Compound & System & Theory & Remark & in-plane strain ε$_a$ imposed through the basal lattice constant (tensile > 0) [%] & in-plane strain ε$_∥$ applied via c (> 0 for tension) [%] \\
\hline
rutile-type TiO$_2$ with 2 substitutional Y on the Ti sublattice and 1 vacancy on the O sublattice per 8-formula-unit cell & (110) epilayer commensurately strained on MoO$_2$, most stable atomic arrangement identified, sp. gr. C2 & GGA-PBEsol & not checked against measurements; the rutile cell is partly reconstructed; functionals give different space groups; for one orientation of the dopants; the film keeps a shear from its dopants' order & 2.06 & -11.12 \\